[RPBE//r²SCAN+rVV10] SH,H-co-terminated Ge(100)-(2×1), one SH and one H per dimer, with same-side placement of every SH in the row, etch step (*Ge)2(*GeH)Ge(SH) + HF(g) + H2O(g) → (*Ge)2GeF(SH) + *GeH2 + H2O(g) (HF breaking the Ge-Ge dimer bond, with H2O as the proton's relay), at a site where one Ge atom starts bonded to S at 2.26, Ge at 2.45, Ge at 2.46, Ge at 2.50 Å, 1.28 nm² cell (remark: r2SCAN+rVV10 missed its lab check on barriers): activation barrier (from the adsorbed state) = 1.73 eV, transition-state energy (relative to the separated reactants) = 1.34 eV, reverse barrier (from the adsorbed products) = 1.06 eV
[DFT (r2SCAN)] ruthenium monosilicide (RuSi) (space group Pm-3m), under a constant hydrostatic tension of 2 GPa, in tension along [111], other stresses relaxed, stress and strain counted from the hydrostatic state (remark: past the first instability in r2SCAN): distance between the Ru-Si neighbours that the load stretches most (at 7.5% tensile strain) = 2.719 Å, distance between the Ru-Si neighbours that the load stretches most (at 10% tensile strain) = 2.782 Å, distance between the Ru-Si neighbours that the load stretches most (at 12.5% tensile strain) = 2.845 Å, distance between the Ru-Si neighbours that the load stretches most (at 15% tensile strain) = 2.908 Å, distance between the Ru-Si neighbours that the load stretches most (at 17.5% tensile strain) = 2.972 Å, distance between the Ru-Si neighbours that the load stretches most (at 20% tensile strain) = 3.035 Å
[PBEsol on r²SCAN geometries] Si3N4 (amorphous, with F and NH, rearranged), one impact of a neutral 25 eV He atom, incident along the normal, on a line that passes 1.77 Å from H 0.7 Å above the top and 1.30 Å from N at the top, slab at 0 K, at the moment of the greatest force on the projectile (remark: not checked against measurements; one trajectory, not a mean; a learned potential made the glass): potential energy (relative to the slab at rest and the projectile far away) = 13.52 eV
[hybrid DFT (HSE06)] cubic diamond (carbon), V_C–Si_C complex, charge 0, spin 1, about D3d symmetry, nucleus: C with 4 C at 1.53 to 1.55 Å, 2.46 Å from the atom with the most spin, mean of 12 alike: principal ¹³C hyperfine value (smallest in size) = 2.59 MHz, principal ¹³C hyperfine value (middle in size) = 2.70 MHz, principal ¹³C hyperfine value (largest in size) = 6.82 MHz, core-polarization part of the isotropic ¹³C hyperfine coupling = -1.41 MHz
[DFT (r2SCAN)] molybdenum monocarbide (MoC) (space group P-6m2), Li diffusion via vacancies, on Mo's site, paired with a vacancy of Mo (remark: not checked against measurements; activation energies built on it missed their lab check): migration barrier (within the (001) plane) = 2.35 eV, upper bound on the migration barrier (in all three dimensions) = 3.31 eV, top of the highest hop in which the guest moves (above the lowest guest-vacancy pair) = 0.73 eV
[DFT (r2SCAN)] amorphous In-Ga oxide (In:Ga = 2:1), In atom (bonded to 5 O; 3.04 Å from the defect) at interstitial H (charge -1; as a hydroxyl; nearest metals Ga at 2.4 Å, In at 2.6 Å, Ga at 2.8 Å, In at 3.0 Å and In at 3.1 Å) (remark: not checked against measurements; a learned potential made the glass; metals trap two of the electrons, and in HSE06 such forms are almost never as stable as charge +1; without the cell's charged background, about 0.2 eV higher per unit of positive charge; with the core hole its sign may differ): initial-state In 1s binding-energy shift (relative to its element's mean in the defect-free film) = 0.11 eV, initial-state In 1s binding-energy shift (relative to the same atom without the defect) = 0.02 eV
[r²SCAN+rVV10//rev-vdW-DF2] Si3H8 adsorbate on Ni/Si-terminated NiSi(111) with a preadsorbed Me-amd density of 1.9 nm⁻², 1.54 nm² cell, Me-amd: N,N'-dimethylacetamidinate (remark: the same calculation in rev-vdW-DF2 missed its lab check on clean surfaces; the layer rearranges into a higher form than its reference, and a lower one may exist; an adsorbed state may be short-lived; it may split as it lands; the search may have missed a lower arrangement of the layer): adsorption energy (negative if bound) = -0.34 eV
[r²SCAN+rVV10] planar-constrained hexagonal h-AlN with 16.7% of the cations replaced by Mg and 16.7% by Ti, clamped to the wurtzite phase's (0001) plane at -2% biaxial strain, one quasi-random Al32Mg8Ti8N48 cell: mean Bader charge of Al = 2.52 e, mean Bader charge of Mg = 1.69 e, mean Bader charge of Ti = 2.03 e, mean Bader charge of N = -2.30 e
[HISS] V_N near the Al2O3/GaN(0001) interface, 6.1 Å into the GaN from interface 2, the N face, (000-1), of GaN against Al2O3, total charge +2, reaction: H in the N vacancy → the vacancy + H on a nearby anion (remark: one path at one site in one model; the products have a lower arrangement; not checked against measurements): reverse barrier = 1.08 eV, reaction energy (final less initial state) = 1.57 eV
[ωB97M-V//ωB97X-D3(BJ)] gas-phase dissociative electron attachment e⁻ + CoCp(C2Me2) → CoCp⁻ + MeC≡CMe, C2Me2: 2-butyne (remark: not checked against measurements; a ground state's spin is unsure; a structure keeps a stray imaginary mode): thermochemical threshold energy at 0 K = 1.25 eV
[DFT (r2SCAN)] iridium monosilicide (IrSi) (space group Pnma), Pd diffusion via vacancies, on Ir's site, paired with a vacancy of Ir, axes b < a < c (remark: not checked against measurements; an upper bound; activation energies built on it missed their lab check): migration barrier (along [010]) = 3.13 eV, upper bound on the migration barrier (within the (100) plane) = 3.31 eV, upper bound on the migration barrier (in all three dimensions) = 3.32 eV, top of the highest hop in which the guest moves (above the lowest guest-vacancy pair) = 2.99 eV
[RPBE] nickel (Ni) (space group Fm-3m), interstitial Br (Br_i) diffusion, ferromagnetic, at the highest saddle for diffusion in three dimensions, Br next to 4 Ni: vibrational energy ħω of Br in the fixed host (lower of two modes across the path) = 35 meV, vibrational energy ħω of Br in the fixed host (higher of two modes across the path) = 35 meV
[optB86b-vdW on r²SCAN geometries] tungsten (W) (space group Pm-3n), Mn_W defect, the lowest of the inequivalent sites (remark: not checked against measurements): solution energy (against bulk Mn) = 0.22 eV
[r²SCAN+rVV10] clean Al(100) surface after uptake of 9.4 N atoms/nm², 1.27 nm² cell (remark: a rebuilt layer, which a real surface needn't reach): mean Bader charge before the modification (surface Al bonded to 1 N of the added atoms) = 0.00 e, mean Bader charge after the modification (surface Al bonded to 1 N of the added atoms) = 0.67 e, mean length of the intact back bonds to Al before the modification (surface Al bonded to 1 N of the added atoms) = 2.837 Å, mean length of the intact back bonds to Al after the modification (surface Al bonded to 1 N of the added atoms) = 2.946 Å
[HSE06 on r²SCAN geometries] amorphous In-Zn mixed oxide with a molar In-to-Zn ratio of 2:1, O atom (neighbours Zn at 1.92 Å (which has 3 O), Zn at 1.98 Å (4 O), In at 2.11 Å (5 O), In at 2.57 Å (5 O); 2.47 Å from the defect) at interstitial H (charge -1; as H on metal; nearest metals In at 1.7 Å, Zn at 1.8 Å, In at 2.1 Å, In at 3.3 Å and In at 3.4 Å) (remark: such values missed their lab check; a learned potential made the glass; usually not the lowest form at this charge): quadrupole coupling C_Q of ¹⁷O = 4.10 MHz, field-gradient asymmetry η = 0.42
[DFT (r2SCAN)] amorphous In-Zn oxide (In:Zn = 1:5), O atom (bonded to 1 In and 3 Zn; 3.10 Å from the defect) at interstitial H (charge +1; as a hydroxyl; nearest metals Zn at 2.4 Å, Zn at 2.4 Å, Zn at 2.5 Å, Zn at 2.8 Å and Zn at 2.8 Å) (remark: not checked against measurements; a learned potential made the glass; without the cell's charged background, about 0.2 eV higher per unit of positive charge; with the core hole its sign may differ): initial-state O 1s binding-energy shift (relative to its element's mean in the defect-free film) = -0.14 eV, initial-state O 1s binding-energy shift (relative to the same atom without the defect) = -0.03 eV
[RPBE ΔSCF on r²SCAN+rVV10 geometries] Ir(111), with a quarter layer of O in fcc hollows (2×2), C atom (bonded to 3 H and N; C-N 1.38 Å; one of 3 alike) of intact adsorbed Al(NMe2)3, coverage 0.98 per nm² (remark: not checked against measurements): core-level C 1s binding-energy shift (relative to C bonded to 3 H and N in gaseous Al(NMe2)3, after adding the adsorbate-free surface's work function) = -0.79 eV
[DD-PBE0 on HSE06 geometries] hexagonal La2O3 (space group P-3m1), Si on La's site next to a vacancy of O, charge 0, spin 1/2, on the O site with 4 La at a mean 2.39 Å, about Cs symmetry, nucleus: La with 6 O at 2.33 to 2.83 Å, 3.87 Å from the atom with the most spin (remark: this charge is never the stable one): net spin on the atom (in its Voronoi cell) = 0.156 electrons
[RPBE] In transport along the (11-21)/[1-100] symmetric tilt grain boundary in hexagonal close-packed Ru (remark: the same calculation in r2SCAN missed its lab check): migration barrier of the pair of substitutional In and a vacancy on Ru sites (along [1-100]) = 1.76 eV, migration barrier of the pair of substitutional In and a vacancy on Ru sites (along [11-2-6]) = 1.78 eV
[r²SCAN on HSE06 geometries] ferroelectric orthorhombic hafnium oxide, La_Hf–F_O complex, charge +1, spin 1/2, on the O site with 3 Hf at a mean 2.10 Å, about C1 symmetry, nucleus: F with 2 Hf at 2.11 to 2.18 Å and 1 La at 2.46 Å, part of the defect, 3.41 Å from the atom with the most spin (remark: a lower, rearranged state exists; the electron may be partly the host's own): net spin on the atom (in its Voronoi cell) = 0.000 electrons
[binary-encounter-Bethe (BEB) theory on G0W0 levels//ωB97X-D3(BJ)] gaseous AsMe2(OSiMe3), name: dimethyl(trimethylsiloxy)arsine (remark: this method missed its lab check): peak total electron-impact ionization cross section = 25.3 Å²
[r²SCAN+rVV10] 7.5 S/nm² adsorbed on the initially bare 4H-SiC (11-20) surface, 1.07 nm² cell (remark: from a provisional projection): mean ICOHP of the intact back bonds to C before the modification (surface Si bonded to 1 S of the added atoms) = -8.54 eV, mean ICOHP of the intact back bonds to C after the modification (surface Si bonded to 1 S of the added atoms) = -6.53 eV
[r²SCAN on r²SCAN+rVV10 geometries] La2Si2O7 in the amorphous state, one H2O molecule, at one cell's bottleneck, in a ring of 3 La, 1 Si and 4 O atoms, centred 1.66 Å from the nearest atom of the undisturbed glass, closest contact H to O 1.40 Å (remark: not checked against measurements; a learned potential made the glass; bonds of the glass change; for the intact gas, which may also react with the glass): barrier to permeation (highest point of the easiest path through the glass, relative to the free gas) = 0.97 eV
[r²SCAN+rVV10] slab model of the antipolar orthorhombic Pbca Hf0.5Zr0.5O2 (211) surface (free-standing, 5 cation layers), indexed on a 10.0 × 5.2 × 5.1 Å cell, Hf and Zr in alternate planes, with 3 HF taken up on each face per 90 Å² cell (remark: not checked against measurements; sensitive to the arrangement of H): mean bond length of OH bound to 2 cations (at the face with the higher vacuum level) = 2.15 Å, mean Bader charge of OH bound to 2 cations (at the face with the higher vacuum level) = -0.67 e
[PBE0-D3(BJ)//ωB97X-D3(BJ)] the reactant complex of the gas-phase protolysis TaI5 + H2O2 → Ta(OOH)I4 + HI, singlet (remark: not checked against measurements): enthalpy at 298 K relative to the separated reactants = -57.8 kJ/mol
[DFT (LDA)] monolayer of NbOI2-type TaOClBr (Cl and Br on alternate bridges, with the metals paired across Cl), relaxed from a polar start (remark: the same calculation in r2SCAN+rVV10 missed its lab check; it has no polar well): polar displacement of the metals along the metal-oxygen chain axis = 0.000 Å
[r²SCAN on HSE06 geometries] wurtzite aluminum nitride, O_N–C_N complex, charge -1, spin 1/2, about Cs symmetry, nucleus: Al with 4 N at 1.89 to 1.93 Å, 2.94 Å from the atom with the most spin (remark: this charge is never the stable one; the isotropic part lacks core polarization): isotropic ²⁷Al hyperfine coupling a = -10.5 MHz, axial ²⁷Al hyperfine coupling b (A∥ = a + 2b) = 3.07 MHz
[hybrid DFT (HSE06)] hexagonal germanium dioxide, N_O–Al_Ge complex, charge +1, spin 1/2, about C1 symmetry, nucleus: O with 2 Ge at 1.72 to 1.75 Å, 3.0 Å from the atom with the most spin: principal ¹⁷O hyperfine value (smallest in size) = -1.29 MHz, principal ¹⁷O hyperfine value (middle in size) = -1.42 MHz, principal ¹⁷O hyperfine value (largest in size) = -8.83 MHz, core-polarization part of the isotropic ¹⁷O hyperfine coupling = 1.84 MHz
[r²SCAN ΔSCF on HSE06 geometries] amorphous Al2O3 on amorphous In3GaZn2O8, O atom (bonded to 1 Ga at 1.83 Å, 1 Zn at 1.84 Å and 1 In at 2.16 Å; 3.7 Å from the defect's centre; 1.8 Å into the amorphous In3GaZn2O8 from the interface) at an In vacancy with added H (charge 0; 1.7 Å into the amorphous In3GaZn2O8 from the interface) in a stack (remark: atoms' shifts narrowly missed their lab check; one small model of the interface): core-level O 1s binding-energy shift (relative to the mean line inside the amorphous In3GaZn2O8 without the defect) = -0.64 eV
[HSE06-D3(BJ)//r²SCAN+rVV10] otherwise clean (110)-oriented GaAs surface, reaction C(CH3)3* → H* + CH2C(CH3)2(g) (β-hydride elimination; the group's β H atom goes to the Ga atom that bore the alkyl) at two bonded surface atoms (Ga-C(CH3)3 and bare As), 1.35 nm² cell (remark: not checked against measurements; the surface rearranged as it relaxed): reaction energy (to the separated products) = 1.26 eV, reaction energy (to the adsorbed products, before desorption) = 0.81 eV, desorption energy of the gaseous product = 0.46 eV
[transition-state theory on PBEsol with r²SCAN+rVV10's prefactor] a single W adatom on Ta(110) with Ag in a quarter of its top layer (remark: not checked against measurements; the added element's arrangement is assumed): rate per path of hopping in the easiest direction (25 °C) = 1.6e-10 s⁻¹, rate per path of hopping in the easiest direction (100 °C) = 4.9e-06 s⁻¹, rate per path of hopping in the easiest direction (250 °C) = 0.62 s⁻¹, rate per path of hopping in the easiest direction (400 °C) = 420 s⁻¹
[harmonic transition-state theory on r²SCAN+rVV10//rev-vdW-DF2] H2* → 2 H* on acac-precovered Rh(211) (2.2 acac/nm²), 1.78 nm² cell, acac: acetylacetonate (remark: the same calculation in rev-vdW-DF2 missed its lab check on clean surfaces' barriers; the slab's lower magnetic state isn't used): log10 of the backward rate constant in s⁻¹ (300 °C, per site at unit coverages) = 6.9, log10 of the reaction probability per collision from the gas (300 °C, if the layer doesn't block it) = 0.0